First-principles data

Task: estimate the DFT-HSE06 result for Rh5InAl4 (P4/mmm).
Answer: electronic density of states near the Fermi level (within about 0.4 eV) 0.190 states/eV per atom

Q: What does DFT (LDA) give for a neutral Ti-on-Al antisite in Ti3Co2Al3 (P-62m) (24-atom cell)?
A: The electronic density of states near the Fermi level (within about 0.4 eV) is 0.817 states/eV per atom.

Q: What does DFT-PBEsol give for Ti3Si5Ge (C2)?
A: The electronic density of states near the Fermi level (within about 0.4 eV) is 0.420 states/eV per atom and the TiSi2–TiGe2 mixing energy (P6222 endmembers as reference) is 10.62 meV/atom.

Q: What does DFT-PBEsol give for neutral N at an interstitial site in Ca5InSi2 (Fmmm) (32-site supercell)?
A: The electronic density of states near the Fermi level (within about 0.4 eV) is 0.579 states/eV per atom.

Task: estimate the DFT-HSE06 result for Y2Cr2C3 (C2/m).
Answer: electronic density of states near the Fermi level (within about 0.4 eV) 0.373 states/eV per atom

Task: estimate the DFT (LDA) result for CeCr2CSi2 (P4/mmm).
Answer: electronic density of states near the Fermi level (within about 0.4 eV) 1.345 states/eV per atom

Task: estimate the HSE12s result for SrRh2As2 (I4/mmm).
Answer: electronic density of states near the Fermi level (within about 0.4 eV) 0.410 states/eV per atom

Task: estimate the DFT-PBEsol result for Ga incorporated on the Pt sublattice in L10 NiPt (site fraction 1/16).
Answer: electronic density of states near the Fermi level (within about 0.4 eV) 1.479 states/eV per atom, spin polarization near EF -30.85 %, net spin magnetization integrated over the cell 13.94 μB and highest spin moment of any atom 0.648 μB

Q: What does BEEF-vdW give for Hf incorporated on the Zr sublattice in Zr4RhGe (I422) (site fraction 1/16)?
A: The electronic density of states near the Fermi level (within about 0.4 eV) is 1.010 states/eV per atom.

Task: estimate the DFT-HSE06 result for BaYP2O8 (P-3m1).
Answer: electronic density of states near the Fermi level (within about 0.4 eV) 0.668 states/eV per atom

Task: estimate the DFT (LDA) result for ScPdNi4 (F-43m).
Answer: electronic density of states near the Fermi level (within about 0.4 eV) 1.302 states/eV per atom

Task: estimate the DFT-HSE06 result for As incorporated on the Sb sublattice (4-fold site) in Y2Ni4GeSb3 (P-4m2) (site fraction 1/12).
Answer: electronic density of states near the Fermi level (within about 0.4 eV) 0.351 states/eV per atom